DFT (PBEsol) gives orthorhombic Ba2CaTi3F18 [#71] an energy of mixing ΔE_mix (reference states: BaTiF6 and CaTiF6, both in space group Fm-3m) of 11.76 meV per atom.